Computed values

r²SCAN gives ordered Mg0.25Zn0.75Cu in P4/mmm a wavelength of the dip in R(λ) of 450 nm and a reflectance at the dip of 45 %.
r²SCAN gives the 99Ru Mössbauer spectrum of SrNbRuAs2 in I-4m2 a chemical isomer shift of Ru relative to ruthenium metal of -0.50 mm/s, a signed quadrupole coupling constant (QCC) of Ru of 0.68 mm/s, a Ru-site Vzz of 8.80 ×10²¹ V/m² and an asymmetry parameter η of the Ru EFG tensor of 0.00.
r²SCAN gives Sc3Zn4Ge2 in P-62m an ε′(633 nm) of 11 and an imaginary part of the dielectric constant at a wavelength of 633 nm of 24.
r²SCAN gives Sc2NiPt2Cu in Ibam an enthalpy of formation of -0.83 eV/atom.
r²SCAN gives LaCoNi2 in R3m an avg. Bader vol. (La) of 23.2 Å3, an avg. Bader vol. (Co) of 15.1 Å3 and an avg. Bader vol. (Ni) of 16.0 Å3.
r²SCAN predicts that Na6WP4 in P63mc has a bandgap pressure coefficient αP of 11.9 meV/GPa, a calculated bandgap volume deformation potential αV of -0.38 eV, a calculated volume deformation potential of the minimum direct band gap of -0.32 eV and a bulk modulus −V(∂P/∂V) of 32.0 GPa.
r²SCAN gives GdNi2Hg in Pmma a magnetic moment of 0.00 μ_B/atom.
r²SCAN+rVV10 gives Y2PtTe in R-3m a width of the photon-energy range with hyperbolic dispersion of 0.00 eV and a mean interband ε″ (800–2500 nm) of 20.